First-principles data

With DFT-PBE, we obtain for SnGe2Si3N8 (Pm) (-2.4% biaxial strain in the (010) plane) (remark: without LO-TO splitting) a highest optical phonon frequency at Γ of 1008 cm^-1.